First-principles data

| formula | symmetry | method | calculated E_g [eV] | measured |
|---|---|---|---|---|
| NpTeCl | #59 | HSE06 | 2.07 | - |
| CeNi2Si2 (cerium nickel silicide) | #139 | HSE06 | 0.00 | band gap 0 eV (a metal, no gap) |
| MnTi2O5 (manganese titanium oxide) | #15 | r2SCAN+U | 1.62 | - |
| Ag2IrCl8 (silver iridium chloride) | #12 | r2SCAN+rVV10 | 0.06 | - |